* Co3NiIn12 [Amm2]: r2SCAN meta-GGA cell volume per atom 20.7 Å³/atom
* Pd3Se2 [R32], (0001) surface, 7.8 Å film: DFT (PBEsol) average nearest-neighbor distance 2.477 Å, slab thickness d between the centres of the outermost atoms 6.468 Å, shortest interatomic distance 2.429 Å
* 6H-SZn, silicon-on-sulfur substitution (Si_S) (site 1 of 3), 1 out of 24: r2SCAN+D3(BJ) (remark: doubtful: the moment doesn't fit the electron count, so bands are partly filled on this k-mesh) net spin magnetisation per cell 0.875 Bohr magnetons, maximum site-projected spin moment 0.227 Bohr magnetons
* PdRuV6 [Pm-3]: BEEF-vdW D(E) averaged from about 0.4 eV below to about 0.4 eV above E_F 1.010 states/eV per atom